Bi at the Σ9 (221)[1-10] symmetric tilt grain boundary in fcc Al (one solute atom per 0.96 nm²) was studied in r²SCAN (remark: not checked against measurements), where its solute energy at the fracture surface, left in place after cleavage, relative to substitutional solution in bulk Al (negative = segregates) equals -2.28 eV.